formula	symmetry	functional	remark	ΔE_mix vs. C2 TaNbN2 and C2 TaNbC2 [meV/atom]
monoclinic Ta3Nb3C5N	C2	BLYP	doubtful: it includes the strain energy of another functional's geometry	-24.33